{"compound": "cubic platinum dialuminide", "space_group": "Fm-3m", "system": "fluorite-type structure, in biaxial tension in (111), equal strains in the plane, free along its normal", "method": "DFT (r2SCAN)", "relative volume change at 0.8% biaxial strain [%]": 0.8, "relative volume change at 2% biaxial strain [%]": 1.9, "relative volume change at 4% biaxial strain [%]": 4.1, "relative volume change at 6% biaxial strain [%]": 6.4}
{"compound": "cubic hafnium nitride", "space_group": "Fm-3m", "system": "in tension along [111], other stresses relaxed", "method": "DFT (r2SCAN)", "relative change in volume ΔV/V0 under 1% tensile strain [%]": 0.4, "relative change in volume ΔV/V0 under 2.5% tensile strain [%]": 1.0, "relative change in volume ΔV/V0 under 5% tensile strain [%]": 2.1, "relative change in volume ΔV/V0 under 7.5% tensile strain [%]": 3.2, "relative change in volume ΔV/V0 under 10% tensile strain [%]": 4.5, "relative change in volume ΔV/V0 under 12.5% tensile strain [%]": 5.9}
{"compound": "cubic trinickel aluminide", "space_group": "Pm-3m", "system": "L12 structure, in shear on (111) along [-1-12], other stresses relaxed", "method": "DFT (PBEsol)", "change in volume when sheared to 1.4% strain [%]": 0.0, "change in volume when sheared to 3.5% strain [%]": 0.0, "change in volume when sheared to 7% strain [%]": 0.2, "change in volume when sheared to 10.5% strain [%]": 0.3, "change in volume when sheared to 14% strain [%]": 0.6}
{"compound": "GeTe", "space_group": "R3m", "system": "polar rhombohedral structure, in uniaxial strain normal to (0001), lateral lattice held", "method": "DFT (r2SCAN)", "relative change in volume ΔV/V0 under 15% tensile strain [%]": 15.0, "relative change in volume ΔV/V0 under 18% tensile strain [%]": 18.0, "relative change in volume ΔV/V0 under 21% tensile strain [%]": 21.0, "relative change in volume ΔV/V0 under 24% tensile strain [%]": 24.0}
{"compound": "CdTe", "space_group": "F-43m", "system": "in shear on (001) along [110], other stresses relaxed", "method": "DFT (r2SCAN)", "change in volume when sheared to 36.8% strain [%]": -2.6, "change in volume when sheared to 38.5% strain [%]": 1.7}
{"compound": "hexagonal ruthenium", "space_group": "P6₃/mmc", "system": "in shear on (10-11) along [-12-10], other stresses relaxed", "method": "DFT (r2SCAN)", "change in volume when sheared to 1.4% strain [%]": 0.0, "change in volume when sheared to 3.5% strain [%]": 0.1, "change in volume when sheared to 7% strain [%]": 0.3, "change in volume when sheared to 10.5% strain [%]": 0.7}
{"compound": "Cu", "space_group": "Fm-3m", "system": "ordered alloy with As on 1 of 16 Cu sites, neutral Cu15As cell of symmetry Im-3m, in tension along [110], other stresses relaxed", "method": "DFT (r2SCAN)", "relative change in volume ΔV/V0 under 10% tensile strain [%]": 1.4}
{"compound": "trigonal silicon nitride", "space_group": "P31c", "system": "α-Si3N4-type structure, in shear on (0001) along [11-20], other stresses relaxed", "method": "DFT (r2SCAN)", "remark": "the indices depend on the axes' setting, which may be turned 180° about c from the usual one", "change in volume when sheared to 38.5% strain [%]": -0.2}
{"compound": "cubic scandium trialuminide", "space_group": "Pm-3m", "system": "L12 structure, under a constant hydrostatic pressure of 4 GPa, in shear on (111) along [11-2], other stresses relaxed, stress and strain counted from the hydrostatic state", "method": "DFT (r2SCAN)", "change in volume when sheared to 19.8% strain [%]": 2.0, "change in volume when sheared to 21% strain [%]": 2.2, "change in volume when sheared to 22.8% strain [%]": 2.4, "change in volume when sheared to 24.5% strain [%]": 2.6}
{"compound": "tetragonal tantalum trialuminide", "space_group": "I4/mmm", "system": "D022 structure, in compression along [110], other stresses relaxed", "method": "DFT (r2SCAN)", "remark": "past the first instability in r2SCAN", "(V − V0)/V0 at 26% strain in compression [%]": -20.6, "(V − V0)/V0 at 28% strain in compression [%]": -22.3, "(V − V0)/V0 at 30% strain in compression [%]": -23.6}